[r2SCAN+rVV10//rev-vdW-DF2] the sublimation Zr2(C7H17N2O)2(OEt)6(s) → Zr2(C7H17N2O)2(OEt)6(g) (C7H17N2O has SMILES CN(C)CC([O-])CN(C)C), molecular crystal, space group P-1, 2 formula units per primitive cell, hypothetical packing copied from the Ti analogue, an ordered model of a disordered crystal (remark: the same calculation in rev-vdW-DF2 missed its lab check on differences between like compounds): E_sub (no ZPE or thermal corrections) = 203.6 kJ mol⁻¹, ΔH_subl at 298 K (est., static energy less 2RT) = 198.7 kJ mol⁻¹
[PBE0-D4//rev-vdW-DF2] solid Ti(C15H27N2)(C7H7) (C15H27N2 has SMILES CC(C)(C)c1nc(C(C)(C)C)c(C(C)(C)C)[n-]1, C7H7 has SMILES C1=CC=C[CH-]C=C1), hypothetical molecular crystal, P21/c, primitive cell containing 4 f.u., structure prototype: the Zr analog (remark: the same calculation in rev-vdW-DF2 missed its lab check on differences between like compounds): E_sub (no ZPE or thermal corrections) = 102.9 kJ mol⁻¹, ΔH_subl at 298 K (est., static energy less 2RT) = 97.9 kJ mol⁻¹, D4 dispersion contribution to the static sublimation energy = 119.0 kJ mol⁻¹
[r2SCAN-D4//rev-vdW-DF2] solid Nb(C9H18N)4 (C9H18N has SMILES CC(C)(C)C(=[N-])C(C)(C)C), molecular crystal, space group Pnna, 4 formula units per primitive cell (remark: the same calculation in rev-vdW-DF2 missed its lab check on differences between like compounds): E_sub (no ZPE or thermal corrections) = 149.3 kJ mol⁻¹, ΔH_subl at 298 K (est., static energy less 2RT) = 144.4 kJ mol⁻¹, D4 dispersion contribution to the static sublimation energy = 113.4 kJ mol⁻¹
[rev-vdW-DF2] solid Pd(C7H5O2)2 (C7H5O2 has SMILES O=c1cccccc1[O-]), molecular crystal, space group P21/c, 4 formula units per primitive cell (remark: this method missed its lab check on differences between like compounds; this functional's sublimation energies depend on the pseudopotentials): E_sub (no ZPE or thermal corrections) = 152.0 kJ mol⁻¹, enthalpy of sublimation at 298 K = 147.2 kJ mol⁻¹, E_coh (relative to isolated molecules at the in-crystal geometry) = 154.8 kJ mol⁻¹, energy change on relaxing an isolated molecule from its crystal geometry = -2.8 kJ mol⁻¹
[rev-vdW-DF2] solid Re(C7H11)(CO)3 (C7H11 has SMILES C=C(C)[CH-]C(=C)C), hypothetical molecular crystal, P21/m, primitive cell containing 2 f.u., structure prototype: the Mn analog (remark: this method missed its lab check on differences between like compounds; this functional's sublimation energies depend on the pseudopotentials): E_sub (no ZPE or thermal corrections) = 97.1 kJ mol⁻¹, enthalpy of sublimation at 298 K = 92.0 kJ mol⁻¹, E_coh (relative to isolated molecules at the in-crystal geometry) = 98.0 kJ mol⁻¹, energy change on relaxing an isolated molecule from its crystal geometry = -0.9 kJ mol⁻¹
[PBE0-D4//rev-vdW-DF2] solid W(C8H10O2)(CO)3 (C8H10O2 has SMILES COc1cccc(OC)c1), molecular crystal, Pnma, Z = 8, model packing from the Cr analogue, not an observed structure (remark: the same calculation in rev-vdW-DF2 missed its lab check on differences between like compounds): E_sub (no ZPE or thermal corrections) = 123.9 kJ mol⁻¹, ΔH_subl at 298 K (est., static energy less 2RT) = 118.9 kJ mol⁻¹, D4 dispersion contribution to the static sublimation energy = 104.4 kJ mol⁻¹
[rev-vdW-DF2] sublimation Nb2(OiPr)8(OMe)2(s) → Nb2(OiPr)8(OMe)2(g), molecular crystal (hypothetical), prototype: Ta analogue, space group: P1̄, f.u. per primitive cell: 1 (remark: this method missed its lab check on differences between like compounds; this functional's sublimation energies depend on the pseudopotentials): E_sub (no ZPE or thermal corrections) = 152.2 kJ mol⁻¹, enthalpy of sublimation at 298 K = 149.9 kJ mol⁻¹, E_coh (relative to isolated molecules at the in-crystal geometry) = 159.8 kJ mol⁻¹, energy change on relaxing an isolated molecule from its crystal geometry = -7.6 kJ mol⁻¹
[rev-vdW-DF2] sublimation Zn2(C9H20N3)2(hmds)2(s) → Zn2(C9H20N3)2(hmds)2(g) (C9H20N3 has SMILES CCN(CC)C(=[N-])N(CC)CC), molecular solid, P1̄, 2 f.u. per primitive cell (remark: this method missed its lab check on differences between like compounds; this functional's sublimation energies depend on the pseudopotentials): E_sub (no ZPE or thermal corrections) = 180.7 kJ mol⁻¹, ΔH_subl at 298 K (est., static energy less 2RT) = 175.7 kJ mol⁻¹, E_coh (relative to isolated molecules at the in-crystal geometry) = 192.5 kJ mol⁻¹, energy change on relaxing an isolated molecule from its crystal geometry = -11.9 kJ mol⁻¹
[r2SCAN-D4//rev-vdW-DF2] the sublimation 1/4 Li4(C4F9O)4(s) → LiC4F9O(g) (C4F9O has SMILES [O-]C(C(F)(F)F)(C(F)(F)F)C(F)(F)F), molecular crystal, space group P21/c, 4 formula units per primitive cell (remark: the same calculation in rev-vdW-DF2 missed its lab check on differences between like compounds; the molecule's bonding changes as it leaves the crystal): E_sub (no ZPE or thermal corrections) = 194.4 kJ mol⁻¹, ΔH_subl at 298 K (est., static energy less 2RT) = 189.5 kJ mol⁻¹
[r2SCAN-D4//rev-vdW-DF2] solid La(iPr-guan)3, molecular crystal, space group C2/c, 4 formula units per primitive cell, hypothetical packing copied from the Nd analogue (remark: the same calculation in rev-vdW-DF2 missed its lab check on differences between like compounds): E_sub (no ZPE or thermal corrections) = 136.1 kJ mol⁻¹, ΔH_subl at 298 K (est., static energy less 2RT) = 131.1 kJ mol⁻¹, D4 dispersion contribution to the static sublimation energy = 103.1 kJ mol⁻¹
[r2SCAN+rVV10//rev-vdW-DF2] sublimation 1/2 Li2(C11H26N3)2(s) → LiC11H26N3(g) (C11H26N3 has SMILES CN(C)CCN(C)CC[N-]C(C)(C)C), molecular crystal in P21/c with Z = 4 in the primitive cell, ordered approximant of a disordered structure (remark: the same calculation in rev-vdW-DF2 missed its lab check on differences between like compounds): E_sub (no ZPE or thermal corrections) = 146.6 kJ mol⁻¹, ΔH_subl at 298 K (est., static energy less 2RT) = 141.6 kJ mol⁻¹
[r2SCAN-D4//rev-vdW-DF2] solid Os(C5Me5)(C6H9O) (C6H9O has SMILES C=C(C)C=C(C)[O-]), molecular crystal, space group P212121, 4 formula units per primitive cell, hypothetical packing copied from the Ru analogue (remark: the same calculation in rev-vdW-DF2 missed its lab check on differences between like compounds): E_sub (no ZPE or thermal corrections) = 104.1 kJ mol⁻¹, ΔH_subl at 298 K (est., static energy less 2RT) = 99.2 kJ mol⁻¹, D4 dispersion contribution to the static sublimation energy = 66.1 kJ mol⁻¹
[r2SCAN+rVV10//rev-vdW-DF2] solid W(C5H5)(allyl)(CO)2, molecular crystal, SG P21/c, 8 f.u./primitive cell, hypothetical packing from the Cr analog, disordered structure modeled as ordered (remark: the same calculation in rev-vdW-DF2 missed its lab check on differences between like compounds): E_sub (no ZPE or thermal corrections) = 105.3 kJ mol⁻¹, ΔH_subl at 298 K (est., static energy less 2RT) = 100.3 kJ mol⁻¹